[B3LYP-D4/C-PCM] the second transition state in the aqueous cleavage of the Si-O bond of Si-OH at a corner of the cage Si4O6, whose other corners bear H (a cluster model of SiO2) by HF, 3 further explicit waters, etchant at 1 mol/L, associative path; at this point: H transfer: Si–O_LG distance (LG: leaving group) = 1.785 Å, magnitude of the imaginary vibrational frequency = 504 cm^-1
[B3LYP-D4/C-PCM] first intermediate in the aqueous cleavage of the Si-O bond of Si(OSiH3)3-OH (a cluster model of SiO2) by HF with acetic acid, 3 further explicit waters, etchant at 1 mol/L, its parts already together, associative path; at this point: adduct: Si–O_LG distance (LG: leaving group) = 1.681 Å, length of the new Si-F bond = 1.750 Å, bond angle between the newly attached and departing groups = 87 °
[B3LYP-D4/C-PCM] first transition state in the aqueous cleavage of the Si-O bond of Si(OSi(OH)3)(OH)2-OSi(OH)3 (a cluster model of SiO2) by HF, 3 further explicit waters, etchant at 1 mol/L, associative path; at this point: Si-F forms: Si–O_LG distance (LG: leaving group) = 1.651 Å, magnitude of the imaginary vibrational frequency = 162 cm^-1, r(Si–F, forming) = 2.163 Å, bond angle between the attacking and departing groups = 82 °
[B3LYP-D4/C-PCM] the second transition state in the aqueous cleavage of the Si-O bond of Si(OSiH3)2(OH)-OSiH3 (a cluster model of SiO2) by HF with H3PO4, 3 further explicit waters, etchant at 1 mol/L, its parts already together, associative path; at this point: H transfer: Si–O_LG distance (LG: leaving group) = 1.815 Å, magnitude of the imaginary vibrational frequency = 578 cm^-1
[B3LYP-D4/C-PCM] second saddle point on the path by which water cleaves the Si–O bond of the SiO2 model compound SiF3-OSi(OH)F2 in aqueous solution, 3 further explicit waters, in pure water, associative path; at this point: H transfer: Si–O_LG distance (LG: leaving group) = 1.664 Å, magnitude of the imaginary vibrational frequency = 511 cm^-1
[B3LYP-D4/C-PCM] third transition state in the aqueous cleavage of the Si-O bond of Si(OSiH3)F2-OSiH3 (a cluster model of SiO2) by water, 3 further explicit waters, in pure water, associative path; at this point: H transfer: Si–O_LG distance (LG: leaving group) = 1.816 Å, magnitude of the imaginary vibrational frequency = 484 cm^-1
[B3LYP-D4/C-PCM] third intermediate in the aqueous cleavage of the Si-O bond of SiF3-OSi(OH)3 (a cluster model of SiO2) by H2PO4⁻, 3 further explicit waters, etchant at 1 mol/L, associative path; at this point: adduct: Si–O_LG distance (LG: leaving group) = 1.734 Å
[B3LYP-D4/C-PCM] second transition state in the aqueous cleavage of the Si-O bond of Si(OH)2F-OSi(OH)3 (a cluster model of SiO2) by OH⁻ with N(CH3)4⁺, 3 further explicit waters, etchant at 1 mol/L, its parts already together, associative path; at this point: Si-O breaks: Si–O_LG distance (LG: leaving group) = 2.390 Å, magnitude of the imaginary vibrational frequency = 91 cm^-1
[B3LYP-D4/C-PCM] second intermediate in the aqueous cleavage of the Si-O bond of Si(OH)F2-OSi(OH)3 (a cluster model of SiO2) by acid hydrolysis with H3O⁺, 3 further explicit waters, etchant at 1 mol/L, associative path; at this point: adduct: Si–O_LG distance (LG: leaving group) = 1.842 Å
[B3LYP-D4/C-PCM] second intermediate in the aqueous cleavage of the Si-O bond of Si(OH)2-O in the ring Si(OH)2O(Si(OH)2O)3 (a cluster model of SiO2) by water, 3 further explicit waters, in pure water, associative path; at this point: adduct: Si–O_LG distance (LG: leaving group) = 1.759 Å
[B3LYP-D4/C-PCM] second transition state in the aqueous cleavage of the Si-O bond of Si(CH2Cl)(OH)2-OSiH3 (a cluster model of a low-k film or a silane's monolayer) by HF, 3 further explicit waters, etchant at 1 mol/L, associative path; at this point: H transfer: Si–O_LG distance (LG: leaving group) = 1.869 Å, magnitude of the imaginary vibrational frequency = 419 cm^-1
[ωB97X-D3(BJ)] product complex of the gas-phase reaction Si(CH3)3(OCH3) + Si(OH)2(OSiH3)2 → Si(CH3)3(OSi(OH)(OSiH3)2) + CH3OH, singlet; second reactant: a molecular model of a geminal silanol; surface modeled: silica: r_Si–O (bond cleaved in the reaction) = 4.22 Å, Si–O Mayer BO (bond cleaved in the reaction) = 0.00, r_H–O (bond cleaved in the reaction) = 2.05 Å, H–O Mayer BO (bond cleaved in the reaction) = 0.03, Si-O internuclear distance for the bond formed in going from reactants to products = 1.67 Å, bond order (Mayer) of the Si–O bond formed on going from reactants to products = 1.00
[B3LYP-D4/C-PCM] the fourth transition state in the aqueous cleavage of the Si-O bond of Si(NHSiH3)(OSiH3)(OH)-OSiH3 (a cluster model of silicon oxynitride) by acid hydrolysis with H3O⁺, 3 further explicit waters, etchant at 1 mol/L, associative path; at this point: Si-O breaks: Si–O_LG distance (LG: leaving group) = 2.393 Å, magnitude of the imaginary vibrational frequency = 89 cm^-1
[B3LYP-D4/C-PCM] first transition state in the aqueous cleavage of the Si-O bond of Si(OSiH3)2F-OSiH3 (a cluster model of SiO2) by HF2⁻ with NH4⁺, 3 further explicit waters, etchant at 1 mol/L, its parts already together, associative path; at this point: Si-F forms: Si–O_LG distance (LG: leaving group) = 1.629 Å, magnitude of the imaginary vibrational frequency = 128 cm^-1, r(Si–F, forming) = 2.388 Å, bond angle between the attacking and departing groups = 81 °
[B3LYP-D4/C-PCM] aqueous Si–O cleavage intermediate of Si(OSiH3)F2-OSiH3 (cluster model for SiO2) with OH⁻ as the attacking species, 3 further explicit waters, etchant at 1 mol/L, associative path; at this point: adduct: Si–O_LG distance (LG: leaving group) = 1.664 Å
[B3LYP-D4/C-PCM] intermediate in the aqueous cleavage of the Si-O bond of Si(CH3)3-OSiH3 (a cluster model of a low-k organosilicate) by acetic acid, 3 further explicit waters, etchant at 1 mol/L, associative path; at this point: adduct: Si–O_LG distance (LG: leaving group) = 1.900 Å
[B3LYP-D4/C-PCM] second transition state in the aqueous cleavage of the Si-O bond of Si(NH2)3-OSiH3 (a cluster model of silicon oxynitride) by acid hydrolysis with H3O⁺, 3 further explicit waters, etchant at 1 mol/L, associative path; at this point: 3 H transfers: Si–O_LG distance (LG: leaving group) = 1.670 Å, magnitude of the imaginary vibrational frequency = 196 cm^-1
[B3LYP-D4/C-PCM] second transition state in the aqueous cleavage of the Si-O bond of Si(OSiH3)2(NH2)-OSiH3 (a cluster model of silicon oxynitride) by water (helped by H3PO4), 3 further explicit waters, etchant at 1 mol/L, associative path; at this point: H transfer: Si–O_LG distance (LG: leaving group) = 1.653 Å, magnitude of the imaginary vibrational frequency = 620 cm^-1
[B3LYP-D4/C-PCM] third intermediate in the aqueous cleavage of the Si-O bond of Si(OH)2F-OSiH3 (a cluster model of SiO2) by water (helped by H2SO4), 3 further explicit waters, etchant at 1 mol/L, its parts already together, associative path; at this point: adduct: Si–O_LG distance (LG: leaving group) = 1.926 Å
[ωB97X-D3(BJ)] product complex of the gas-phase reaction Si(OCH3)3(CH2CH2CH3) + Si(OH)2(OSiH3)2 → Si(OCH3)2(CH2CH2CH3)(OSi(OH)(OSiH3)2) + CH3OH, singlet; second reactant: a molecular model of a geminal silanol; surface modeled: silica: r_Si–O (bond cleaved in the reaction) = 3.51 Å, Si–O Mayer BO (bond cleaved in the reaction) = 0.00, r_H–O (bond cleaved in the reaction) = 3.29 Å, H–O Mayer BO (bond cleaved in the reaction) = 0.00, Si-O internuclear distance for the bond formed in going from reactants to products = 1.63 Å, bond order (Mayer) of the Si–O bond formed on going from reactants to products = 1.13
[B3LYP-D4/C-PCM] eighth transition state in the aqueous cleavage of the Si-O bond of Si(NH2)2(OH)-OSiH3 (a cluster model of silicon oxynitride) by water (helped by H3PO4), 3 further explicit waters, etchant at 1 mol/L, associative path; at this point: H transfer: Si–O_LG distance (LG: leaving group) = 1.857 Å, magnitude of the imaginary vibrational frequency = 635 cm^-1
[B3LYP-D4/C-PCM] the first intermediate in the aqueous cleavage of the Si-O bond of Si(OSiH3)2F-OSiH3 (a cluster model of SiO2) by water, 3 further explicit waters, in pure water, associative path; at this point: adduct: Si–O_LG distance (LG: leaving group) = 1.650 Å
[B3LYP-D4/C-PCM] fourth intermediate in the aqueous cleavage of the Si-O bond of SiF3-OAs(OH)2 (a cluster model of arsenic-doped oxide) by HF, 3 further explicit waters, etchant at 1 mol/L, associative path; at this point: adduct (remark: a structure keeps a stray imaginary mode): Si–O_LG distance (LG: leaving group) = 1.921 Å
[B3LYP-D4/C-PCM] second intermediate in the aqueous cleavage of the Si-O bond of Si(CH2NH2)(OH)2-OSiH3 (a cluster model of a low-k film or a silane's monolayer) by HF with H3O⁺, 3 further explicit waters, etchant at 1 mol/L, its parts already together, associative path; at this point: adduct: Si–O_LG distance (LG: leaving group) = 2.006 Å, length of the new Si-F bond = 1.689 Å, bond angle between the newly attached and departing groups = 176 °